DFT results

formula & symmetry & system & theory & median optical transition energy [eV] \\
\hline
cinnabar-type HgSe & - & - & TASK & 4.370 \\
Sr2ZnAsPO8 & R3m & - & DFT-r2SCAN & 10.93 \\
antifluorite Mg2Ge & Fm-3m & +2% uniaxial strain along [001], other dimensions held & DFT (LDA) & 2.577 \\
TlSrF3 & Pm-3m & - & DFT-r2SCAN & 8.646 \\